First-principles data

[HSE06@PBE] InGaSe2 [P-3m1], sheet, 2 layers: electron affinity = 4.1 eV
[PBEsol] (112̄0) SnGe₂SeTe₂ surface [P3m1], 6.3 Å film: electron affinity = 4.3 eV
[PBEsol] GaBiSb₆Se₄Te₈, nanosheet (remark: doubtful): electron affinity = 4.7 eV
[LDA] (112̄0) MgZnO₂ surface [R3m], 9.8 Å film: electron affinity = 4.2 eV
[LDA] (110) NaLiSe surface [F4̄3m], 18.4 Å film (remark: doubtful: the cells may differ in a second way, such as a distortion that only some of them made, so their differences needn't come from the stated change): electron affinity = 2.3 eV
[HSEsol] MgO [Fm-3m], (110) surface, 11.9 Å film: electron affinity = 2.0 eV; vs observed: MgO (rocksalt, Fm-3m): electron affinity 0.85 eV (300 K)
[PBEsol] In3AlP2As2 [Cm], (010) surface, 6.2 Å film: electron affinity = 4.8 eV
[LDA] (112̄0) Cd₂SSe surface [R3̄m], 4.0 Å film: electron affinity = 4.6 eV